r2SCAN meta-GGA run on underdense amorphous InGaZnO4 of density 5.53 g/cm³, Zn atom (bonded to 4 O; 3.97 Å from the defect) at an O vacancy (charge 0; the missing O was bonded to 2 In and 1 Ga; nearest metals Ga at 1.8 Å, In at 1.8 Å, In at 2.7 Å, Ga at 2.9 Å and Zn at 3.3 Å) (remark: such values missed their lab check; a learned potential made the glass) finished: ⁶⁷Zn quadrupolar coupling constant C_Q = -27.5 MHz, quadrupole asymmetry parameter η = 0.38
r2SCAN meta-GGA run on amorphous In-Ga-Zn oxide (In:Ga:Zn = 1:1:2), Zn atom (bonded to 4 O; 2.77 Å from the defect) at interstitial H (charge +1; as a hydroxyl; nearest metals Ga at 2.4 Å, Zn at 2.5 Å, Zn at 2.6 Å, Zn at 2.8 Å and Ga at 2.9 Å) (remark: such values missed their lab check; a learned potential made the glass) finished: ⁶⁷Zn quadrupolar coupling constant C_Q = 11.6 MHz, quadrupole asymmetry parameter η = 0.35
HSE06 on r2SCAN geometries run on amorphous In-Ga-Zn-O (In:Ga:Zn = 1:3:2), Zn atom (bonded to 4 O at 1.94 to 2.17 Å), defect-free, melt-quenched sample 2 (remark: such values missed their lab check; a learned potential made the glass) finished: ⁶⁷Zn quadrupolar coupling constant C_Q = 32.8 MHz
r2SCAN meta-GGA run on amorphous In-Ga-Zn-O (In:Ga:Zn = 5:1:6), Zn atom (bonded to 4 O; to 5 O without the defect; 3.86 Å from the defect) at interstitial H (charge -1; as H on metal; nearest metals Zn at 1.7 Å, Zn at 1.7 Å, Zn at 1.8 Å, In at 2.9 Å and Zn at 3.3 Å) (remark: such values missed their lab check; a learned potential made the glass; usually not the lowest form at this charge; includes a lasting rearrangement of the glass) finished: ⁶⁷Zn quadrupolar coupling constant C_Q = -16.3 MHz, quadrupole asymmetry parameter η = 0.47
HSE06 on r2SCAN geometries run on a-Ga-Zn-O (cation ratio Ga:Zn = 1:5), Zn atom (bonded to 4 O; 3.76 Å from the defect) at an O vacancy (charge 0; the missing O was bonded to 4 Zn; nearest metals Zn at 1.4 Å, Zn at 1.9 Å, Zn at 1.9 Å, Ga at 3.3 Å and Zn at 3.5 Å) (remark: such values missed their lab check; a learned potential made the glass) finished: ⁶⁷Zn quadrupolar coupling constant C_Q = -19.9 MHz
r2SCAN meta-GGA run on amorphous In-Ga-Zn oxide (In:Ga:Zn = 4:2:3), Zn atom (bonded to 4 O; 3.91 Å from the defect) at an O vacancy holding two H (charge +2; as one H on metal and a hydroxyl; the missing O was bonded to 2 In and 2 Ga; nearest metals Ga at 1.8 Å, Ga at 2.2 Å, In at 2.4 Å, In at 2.5 Å and Zn at 3.5 Å) (remark: such values missed their lab check; a learned potential made the glass) finished: ⁶⁷Zn quadrupolar coupling constant C_Q = 6.1 MHz, quadrupole asymmetry parameter η = 0.78
r2SCAN with semicore states run on amorphous In-Ga-Zn oxide (In:Ga:Zn = 2:2:1), Zn atom (bonded to 4 O at 1.88 to 2.06 Å), defect-free, quenched sample 7 (remark: such values missed their lab check; a learned potential made the glass) finished: ⁶⁷Zn quadrupolar coupling constant C_Q = 23.8 MHz
LAK on r2SCAN geometries run on amorphous In-Ga-Zn oxide (In:Ga:Zn = 1:1:4), Zn atom (bonded to 4 O at 1.86 to 2.11 Å), defect-free, quenched sample 4 (remark: such values missed their lab check; a learned potential made the glass) finished: ⁶⁷Zn quadrupolar coupling constant C_Q = -23.9 MHz